RhMoTi<sub>3</sub> (001) (space group Cmcm), 4.4 Å thick / DFT (PBEsol) / electronic density of states near the Fermi level (within about 0.2 eV): 0.954 states/eV per atom
Co<sub>2</sub>Zr<sub>2</sub>Sc<sub>3</sub>, (001)-oriented film, slab thickness of about 15 Å, indexed in the ordered cell, Sc atoms nearest the surface replaced with Y / HSE06 hybrid DFT / electronic density of states near the Fermi level (within about 0.2 eV): 0.882 states/eV per atom
Rh<sub>3</sub>Ru<sub>4</sub> (0001) (space group P6<sub>3</sub>/m), 10.7 Å thick / r2SCAN meta-GGA / electronic density of states near the Fermi level (within about 0.2 eV): 1.304 states/eV per atom
CuAuPtTi (100) (space group I-4m2), 7.8 Å thick / r2SCAN meta-GGA / electronic density of states near the Fermi level (within about 0.2 eV): 0.817 states/eV per atom